crystal; theory; remark; result
silicon(111) with a Hf₃Si₂ overlayer, with interfacial P; r2SCAN with HSE06 band edges; this method failed its lab check; "barrier height Φ_Bn 0.31 eV; barrier height Φ_Bp 0.81 eV"
ruthenium aluminide (110)/silicon carbide (110) (zinc blende structure); r2SCAN+rVV10 with HSE06 band edges; -; barrier height Φ_Bn 0.66 eV
β-Ga₂O₃(001) with an yttrium diboride overlayer; r2SCAN with HSE06 band edges; this method failed its lab check; "barrier height Φ_Bn -0.02 eV; barrier height Φ_Bp 4.21 eV"
Ru2Si on Si(111), with segregated Ir; r2SCAN with HSE06 band edges; this method failed its lab check; "barrier height Φ_Bn 0.79 eV; barrier height Φ_Bp 0.33 eV"
silicon(110) with a titanium monosilicide overlayer, with interfacial Pt; r2SCAN with HSE06 band edges; this method failed its lab check; "barrier height Φ_Bn 0.79 eV; barrier height Φ_Bp 0.33 eV"
HfRu on AlGaN2(0001); r2SCAN with HSE06 band edges; this method failed its lab check; "barrier height Φ_Bn 1.67 eV; barrier height Φ_Bp 2.52 eV"
gallium(010)/sodium fluoride (001) (rock salt type); r2SCAN+rVV10 with HSE06 band edges; -; barrier height Φ_Bn 4.43 eV
InGaAs₂(001) with a palladium monogermanide overlayer; r2SCAN with HSE06 band edges; "this method failed a lab check: a barrier's change between two contacts on one III–V crystal; this method failed a lab check: a barrier's change between two nitrides or other such compounds on Si or Ge"; "barrier height Φ_Bn 0.08 eV; barrier height Φ_Bp 0.43 eV"
I4/mcm Ta2Ni(211) on C2/c Ta2O5(110); r2SCAN+rVV10 with HSE06 band edges; this method failed a lab check: a barrier's change between two metals on one substrate; "barrier height Φ_Bn 0.52 eV; barrier height Φ_Bp 4.17 eV"
silicon(100) with a titanium aluminide overlayer; r2SCAN with HSE06 band edges; this method failed its lab check; "barrier height Φ_Bn 0.30 eV; barrier height Φ_Bp 0.82 eV"
lead(111)/ceria(111) (fluorite type); r2SCAN+rVV10 with HSE06 band edges; -; barrier height Φ_Bn 0.82 eV
nickel(111)/barium sulfate (100) (baryte type); r2SCAN+rVV10 with HSE06 band edges; -; barrier height Φ_Bn 3.25 eV
InGaAs₂(110) with a platinum monobismuthide overlayer; r2SCAN with HSE06 band edges; this method failed its lab check; "barrier height Φ_Bn -0.02 eV; barrier height Φ_Bp 0.54 eV"
trigonal barium zincate (01-12) contacted by delafossite PtCoO₂(01-12); r2SCAN+rVV10 with HSE06 band edges; this method failed a lab check: a barrier's change between two metals on one substrate; "barrier height Φ_Bn 1.60 eV; barrier height Φ_Bp 2.38 eV"
orthorhombic silicon diselenide (010) contacted by bcc niobium(110); r2SCAN+rVV10 with HSE06 band edges; this method failed a lab check: a barrier's change between two metals on one substrate; "barrier height Φ_Bn 1.32 eV; barrier height Φ_Bp 1.34 eV"
CdZnTe₂(001) with a Nb₃Pb overlayer; r2SCAN with HSE06 band edges; this method failed its lab check; "barrier height Φ_Bn 0.65 eV; barrier height Φ_Bp 0.82 eV"
amorphous Ca0.7Hf0.3O1.3 on GaN; r2SCAN with hybrid band edges; "a learned potential made the glass; this method failed a lab check: barrier for electrons"; conduction band offset (Ca₀.₇Hf₀.₃O₁.₃ relative to GaN) 1.597 eV
brownmillerite-type dicalcium aluminate (110) contacted by orthorhombic scandium monogermanide (001); r2SCAN+rVV10 with HSE06 band edges; this method failed a lab check: a barrier's change between two metals on one substrate; "barrier height Φ_Bn 1.98 eV; barrier height Φ_Bp 3.31 eV"
hexagonal SrCuAs(10-10) contacted by orthorhombic nickel germanide (001); r2SCAN+rVV10 with HSE06 band edges; this method failed a lab check: a barrier's change between two metals on one substrate; "barrier height Φ_Bn 0.63 eV; barrier height Φ_Bp -0.10 eV"
monoclinic strontium metasilicate (11-1) contacted by hcp thallium(10-10); r2SCAN+rVV10 with HSE06 band edges; this method failed a lab check: a barrier's change between two metals on one substrate; "barrier height Φ_Bn 2.04 eV; barrier height Φ_Bp 4.42 eV"
orthorhombic calcium scandate (001) contacted by orthorhombic Nb₃B₄(001); r2SCAN+rVV10 with HSE06 band edges; this method failed a lab check: a barrier's change between two metals on one substrate; "barrier height Φ_Bn 1.12 eV; barrier height Φ_Bp 4.08 eV"
hexagonal copper aluminum oxide (10-10) contacted by tetragonal ditungsten boride (001); r2SCAN+rVV10 with HSE06 band edges; this method failed a lab check: a barrier's change between two metals on one substrate; "barrier height Φ_Bn 1.85 eV; barrier height Φ_Bp 1.65 eV"
P42/mnm IrO2(110) on P4/nmm ThOS(001); r2SCAN+rVV10 with HSE06 band edges; this method failed a lab check: a barrier's change between two metals on one substrate; "barrier height Φ_Bn 0.83 eV; barrier height Φ_Bp 1.01 eV"
trigonal zirconium disulfide (0001) contacted by α-MoB(001); r2SCAN+rVV10 with HSE06 band edges; this method failed a lab check: a barrier's change between two metals on one substrate; "barrier height Φ_Bn 0.21 eV; barrier height Φ_Bp 1.46 eV"